Computed values

Compound & Symmetry & Case & Theory & Remark & Total magnetization of the cell [Bohr magnetons] & Largest on-site spin moment [Bohr magnetons] \\
\hline
IrCo2Ni3Al6 & I4/mmm & neutral Al-on-Ni antisite (14-fold site), 24-atom host supercell & LAK & doubtful & 5.661 & 1.268 \\